cubic BiBa2At [Fd-3m] was studied in HSE06, where its computed electronic band gap equals 1.4 eV. Within DD-r²SCANH with spin-orbit coupling, Ca2BrCl3 [P42nm] is found to have a computed electronic band gap of 7.8 eV. Within DD-r²SCANH with spin-orbit coupling, cubic BaClF [F-43m] is found to have a computed electronic band gap of 9.8 eV. monoclinic Rb2NiPO5H [Cc] was studied in r²SCAN, where its computed electronic band gap equals 2.6 eV. Within r²SCAN, NaSc2Ti2O4 [P-3m1] is found to have a computed electronic band gap of 0.0 eV. rhombohedral Zn4LiAs3 [R-3m] was studied in r²SCAN, where its computed electronic band gap equals 0.4 eV. YCo3B2 [P6/mmm] was studied in r²SCAN, where its computed electronic band gap equals 0.0 eV. In the lab, YCo3B2 (P6/mmm) shows a band gap of 0 eV (a metal, no gap). tetragonal Tl5Te2I [I4/mcm] was studied in HSE06, where its computed electronic band gap equals 0.7 eV.